DFT results

formula & symmetry & functional & remark & result \\
\hline
InAgLi$_{2}$ & F-43m, cubic & r2SCAN meta-GGA & not checked against measurements & Li-s fraction of the projected DOS at the Fermi energy 6 %; Li p contribution to the projected density of states at the Fermi level 6 %; Ag-s fraction of the projected DOS at the Fermi energy 4 %; Ag p contribution to the projected density of states at the Fermi level 4 %; Ag d contribution to the projected density of states at the Fermi level 5 %; In-s fraction of the projected DOS at the Fermi energy 4 % \\
CdPt & P4/mmm, tetragonal & r2SCAN meta-GGA & not checked against measurements & Pt-s fraction of the projected DOS at the Fermi energy 13 %; Pt p contribution to the projected density of states at the Fermi level 12 %; Pt d contribution to the projected density of states at the Fermi level 45 %; Cd-s fraction of the projected DOS at the Fermi energy 15 %; Cd p contribution to the projected density of states at the Fermi level 12 %; Cd d contribution to the projected density of states at the Fermi level 2 % \\
In$_{2}$IrLi & Fm-3m, cubic & r2SCAN meta-GGA & not checked against measurements & In p contribution to the projected density of states at the Fermi level 49 %; In d contribution to the projected density of states at the Fermi level 1 % \\